Ba2PbIrO6 [C2/m]; r2SCAN meta-GGA; average volume per atom 15.9 Å3/atom
Sc3NiCu2Al3 [P-62m]; r2SCAN meta-GGA; Sc 3d contribution to N(E_F) in states per eV per Sc atom 0.75; Ni 3d contribution to N(E_F) in states per eV per Ni atom 0.34; Cu 3d contribution to N(E_F) in states per eV per Cu atom 0.085; Al 3p contribution to N(E_F) in states per eV per Al atom 0.40
PdAu2Bi2 [C2/m]; r2SCAN meta-GGA; imaginary part of the dielectric constant due to interband transitions at 3 eV 14; imaginary part of the dielectric constant due to interband transitions at 5 eV 6.1
Sc2CoIr [P4/mmm]; r2SCAN meta-GGA; net spin moment 0.00 μB/atom
Mn2Co3Zn [Cmmm]; r2SCAN meta-GGA; main component V_zz of the EFG tensor at Mn -0.90 ×10²¹ V/m²; asymmetry parameter η of the Mn EFG tensor 0.45; magnitude of C_Q(Mn) 7.20 MHz; highest zero-field quadrupole resonance frequency of the Mn nuclei 2.08 MHz; main component V_zz of the EFG tensor at Zn 2.27 ×10²¹ V/m²; asymmetry parameter η of the Zn EFG tensor 0.12
SrCoP [P4/nmm]; r²SCAN+rVV10; electronic density of states at the Fermi level N(E_F) 0.41 per eV per atom
Ca6La2Mn7CrO24 [P-1]; r²SCAN+U; electron occupation of the 3d subshell per chromium atom 4.1; E_F-referenced center of mass of the occupied Cr 3d partial DOS -2.53 eV; electron occupation of the 2p subshell per oxygen atom 5.0; E_F-referenced center of mass of the occupied O 2p partial DOS -3.35 eV
TiNb2Al2 [P4/mbm]; r2SCAN meta-GGA; formation energy per atom -0.32 eV per atom
Fe4Co [Fmmm]; r2SCAN meta-GGA; volume-normalized absorption cross section of a small nanosphere in water (400–700 nm) 15 μm²/μm³; volume-normalized absorption cross section of a small nanosphere in water (700–1350 nm) 5.5 μm²/μm³
C8H14N4O4S2Zn [C2/c]; r²SCAN+rVV10; effective hole mass parallel to b 3.8 m₀; hole band mass in a direction inclined at 4° to [001] 6.6 m₀; hole mass 4° off the bc-plane normal 15 m₀
Sc3MnAl3Ge2 [P-62m]; r2SCAN meta-GGA; calculated band gap E_g 0.00 eV
EuAl2Se4 [Cccm]; r²SCAN+rVV10; ∂E_g/∂p -94.1 meV/GPa; calculated V(dE_g/dV) 3.45 eV; calculated change in the smallest direct energy gap per unit volumetric strain 3.45 eV; normalized volume derivative of the magnetic moment, (V/M)(dM/dV) 0.01; bulk modulus −V(∂P/∂V) 36.7 GPa
Nb2FeSi2 [Immm]; r2SCAN meta-GGA; volume-normalized absorption cross section of a small nanosphere in water (400–700 nm) 12 μm²/μm³; volume-normalized absorption cross section of a small nanosphere in water (700–1350 nm) 5.0 μm²/μm³
TlIn2GaBr4 [P2/m]; r²SCAN+rVV10; electron DOS effective mass 0.34 m₀; 300 K effective density of conduction-band states N_C 5e+18 cm⁻³; energy separation to the next conduction band 0.04 eV; effective mass (holes) 0.34 m₀; m_h* (DOS) 0.50 m₀; effective DOS N_v (T = 300 K) 8.8e+18 cm⁻³
CdInPSe [R3m]; r²SCAN+rVV10; electron occupation of the 4d subshell per cadmium atom 10; occupied Cd 4d band center relative to the valence band maximum -8.07 eV; electron occupation of the 5s subshell per indium atom 1.0; occupied In 5s band center relative to the valence band maximum -5.91 eV; electron occupation of the 5p subshell per indium atom 1.7; electron occupation of the 3p subshell per phosphorus atom 4.0
YMg2Co9 [R-3m]; r2SCAN meta-GGA; formation energy per atom -0.03 eV per atom